AuAg2 (space group Immm, #71), point defect Pd(Au), 1 in 9 by PBEsol (remark: doubtful) => density of states within about 0.4 eV of the Fermi energy 0.239 states/eV per atom